Calculated properties

Task: estimate the r2SCAN with spin-orbit coupling result for HfBrCl (space group P-3m1, No. 164).
Answer: band gap with spin-orbit coupling in r2SCAN 0.82 eV

Task: estimate the r2SCAN with spin-orbit coupling result for La2O2Te (lanthanum oxytelluride) (space group I4/mmm, No. 139).
Answer: band gap with spin-orbit coupling in r2SCAN 2.28 eV

Task: estimate the r2SCAN with spin-orbit coupling result for Ba2H2Te (space group I4/mmm).
Answer: band gap with spin-orbit coupling in r2SCAN 1.82 eV

Task: estimate the r2SCAN with spin-orbit coupling result for Li2OsO5 (space group I4mm, No. 107).
Answer: band gap with spin-orbit coupling in r2SCAN 1.33 eV